Computed values

## rhombohedral potassium lead tin chloride (K₂PbSnCl₆) (No. 146)
DFT (LDA) results
enthalpy of formation: -1.60 eV/atom

## monoclinic NbAg₃S₂Te₂ (No. 5)
DFT (LDA) results
remark: doubtful: it includes the strain energy of another functional's geometry
enthalpy of formation: -0.23 eV/atom

## tetragonal titanium tin oxide (TiSnO₄) (No. 141), lattice fixed to that of HfSnO₄
DFT (r2SCAN) results
frequency of the lowest Γ-point optical mode (negative values denote imaginary frequencies): -137.1 cm⁻¹

## AgCu2AsTe4 (Pmn21)
DFT (r2SCAN) results
cell volume per atom: 28.0 Å3/atom

## hexagonal palladium barium arsenide (PdBaAs) (No. 187)
DFT (LDA) results
second-order elastic constant C13: 41.84 GPa
second-order elastic constant C33: 97.01 GPa
second-order elastic constant C44: 27.54 GPa
ν_VRH: 0.330
longitudinal acoustic velocity (polycrystalline average): 3.955 km/s
transverse sound velocity vt of the polycrystalline aggregate: 1.994 km/s

## orthorhombic silver manganese zirconium selenide (Ag₂MnZrSe₄) (No. 42)
hybrid DFT (HSE06) results
transverse sound velocity vt of the polycrystalline aggregate: 1.395 km/s
Debye temperature from elastic constants: 155.8 K

## orthorhombic barium cobalt oxide (BaCoO₂) (No. 63)
hybrid DFT (HSE06) results
enthalpy of formation: -1.99 eV/atom

## trigonal rubidium cadmium thallium chloride (RbCdTlCl₆) (No. 149)
DFT (r2SCAN) results
enthalpy of formation: -1.38 eV/atom

## tetragonal YGe₂TaO₈ (No. 119)
SCAN results
computed energy band gap: 4.10 eV

## D022 Ni₃Ta
PET-OMat-S (machine-learned potential) results
remark: without LO-TO splitting
ω_max(Γ): 243 cm⁻¹

## trigonal tin lead silicide (Sn₂PbSi) (No. 156)
r2SCAN+SOC results
enthalpy of formation: 0.21 eV/atom

## trigonal SbAl₃P₄ (No. 156)
SG4 results
enthalpy of formation: -0.19 eV/atom